Calculated properties

compound & system & theory & remark & result \\
\hline
thermal ALD of Ru on Ru(0001) from Ru(dmpd)2, then O3, then H2 & doses: 10 Pa for 2 s then 100 Pa for 10 s then 100 Pa for 10 s, with 5 s purges, dmpd: 2,4-dimethylpentadienyl & a mean-field microkinetic model on r2SCAN+rVV10//rev-vdW-DF2 (worse than guessing on published processes) & this model missed its lab check; the model has no sink for the precursor's carbon, so any that stays limits growth; self-limited growth & net number of Ru atoms deposited per unit area per cycle at 300 °C 1.3 atoms/nm²; net number of Ru atoms deposited per unit area per cycle at 400 °C 1.3 atoms/nm² \\
bare Ge(100), with buckled dimers (p(2×2)) & reaction HfCl4 → HfCl3* + Cl* (dissociative adsorption), 1.28 nm² surface cell & HSE06-D3(BJ)//r2SCAN+rVV10 & not checked against measurements & pre-reaction adsorption energy, negative when bound -1.35 eV; overall reaction energy, from the separated reactants to the product -1.22 eV; energy of reaction from isolated reactants to product, at the best site identified -1.28 eV \\